First-principles data

Crystal; Space group; Case; Method; Theoretical EP at the smallest direct gap [eV]
KReO4; I4_1/a, #88; gap: HSE06, wavelength: 589, thickness: 500; DFT-r2SCAN; 0.00
CdGeP2; Pna2_1, #33; gap: HSE06, wavelength: 589, thickness: 500; r²SCAN+D4; 3.99
BaYCuS3; Cmcm, #63; gap: HSE06, wavelength: 589, thickness: 500; DFT-r2SCAN; 0.01
Li2WO4; Fd-3m, #227; gap: HSE06, wavelength: 589, thickness: 500; DFT-r2SCAN; 1.93
AcAlF6; R-3m, #166; gap: HSE06, wavelength: 150, thickness: 500; r²SCAN+rVV10; 0.00
MgIn2Se4; Fd-3m, #227; gap: G0W0, wavelength: 589, thickness: 500; r²SCAN+rVV10; 0.00
CsRb2Na3P2; P3m1, #156; gap: HSE06, wavelength: 589, thickness: 500; DFT-r2SCAN; 0.56
KLaO2; R-3m, #166; gap: HSE06, wavelength: 589, thickness: 500; DFT-r2SCAN; 0.65